First-principles data

Formula, Symmetry, Case, Method, Remark, Result
HfO2, Pca21, "Al_Hf-H_i pair, charge -1, spin 1/2, about C1 symmetry, nucleus: H with 1 O at 0.98 Å and 1 Hf at 2.38 Å, part of the defect, 2.74 Å from the atom with the most spin", DD-PBE0 on HSE06 geometries, this charge is never the stable one; the electron may be partly the host's own, isotropic ¹H hyperfine coupling a 20.1 MHz; axial ¹H hyperfine coupling b (A∥ = a + 2b) 1.59 MHz; net spin on the atom (in its Voronoi cell) 0.010 electrons
hexagonal BN, -, "C_N-H_i pair, at the measured lattice, charge -1, spin 1/2, about C3v symmetry, nucleus: H with 1 C at 1.29 Å, part of the defect and with the most spin", HSE06, this charge is never the stable one, isotropic ¹H hyperfine coupling a 230 MHz; axial ¹H hyperfine coupling b (A∥ = a + 2b) 20.9 MHz; net spin on the atom (in its Voronoi cell) 0.189 electrons; net s spin on the atom (in its PAW sphere) 0.060 electrons; net p spin on the atom (in its PAW sphere) 0.011 electrons